Task: estimate the HSE06 hybrid DFT result for germanium ditelluride (GeTe2) (P41212, #92).
Answer: volume 35 Å³ per atom

Q: What does GGA-PBEsol give for a substitutional Se impurity at the O site (Se_O) (6-fold site) in Ca2Ga2O5 (Ima2, #46) (1 out of 20)?
A: The calculated widest gap near the Fermi level is 1.928 eV and the calculated gap between filled and empty levels is 1.928 eV.

Q: What does r2SCAN meta-GGA give for a substitutional vanadium impurity at the Ti site (next to 6 Al and 8 Ti) in Ti3Al2 (R-3m, #166) (1 out of 21) (remark: doubtful)?
A: The density of states within about 0.4 eV of the Fermi level is 0.631 states/eV per atom, the spin polarisation near the Fermi level is -11.70 %, the net spin moment of the cell is 9.238 μB and the largest spin moment on one atom is 2.093 μB.

Q: What does GGA-PBEsol give for the (010) surface of Co3Si (Cmcm) (3.7 Å film)?
A: The density of states within about 0.2 eV of the Fermi level is 1.578 states/eV per atom, the spin polarisation near the Fermi level is -62.49 % and the largest spin moment on one atom is 1.831 μB.

Q: What does HSE06 hybrid DFT give for the (001) surface of Au8InSn2 (C2/m, #12) (slab thickness = 19.3 Å) (remark: doubtful: the cells may differ in a second way, such as a distortion that only some of them made, so their differences needn't come from the stated change)?
A: The density of states within about 0.2 eV of the Fermi level is 0.314 states/eV per atom.

Task: estimate the DFT-LDA result for a neutral Zr vacancy (14-fold site) in Zr6MnIn2 (P-62m) (27-atom cell).
Answer: density of states within about 0.4 eV of the Fermi level 1.063 states/eV per atom

Q: What does optB86b-vdW give for a sheet of Cd2SnBr6 (C2/m, #12) (2 monolayers)?
A: The ionization potential is 6.4 eV.

Q: What does MACE-MPA-0 (machine-learned potential) give for the (010) surface of CoNiCu4 (Cm, #8) (slab thickness = 6.1 Å)?
A: The surface energy is 1.7 J/m².

Task: estimate the r²SCAN+D3(BJ) result for a substitutional As impurity at the S site (As_S) (next to 3 Ca and 3 Sb) in Ca3Sb2S4Te2 (R-3m, #166) (1 out of 16).
Answer: lattice constant a 4.069 Å, mean distance from the doped site to its 6 nearest neighbours 2.915 Å and change in volume per atom -0.059 %

Q: What does HSEsol give for Mo4Ge3Si5 (P4mm, #99)?
A: The density of states within about 0.4 eV of the Fermi level is 0.076 states/eV per atom.

Task: estimate the HISS+SOC result for the (100) surface of Ca4BiTe2Br (I4/mmm) (12.5 Å film).
Answer: ionization potential 4.2 eV

Q: What does HSE06 hybrid DFT give for the neutral Ge vacancy (V_Ge) (next to 3 Ge, 5 Mo and 2 Si) in Mo3Ge4Si2 (C2/m, #12) (relative to the pure elements, supercell of 27 atoms) (remark: doubtful: it includes the strain energy of another functional's geometry)?
A: The defect formation energy is 2.8 eV.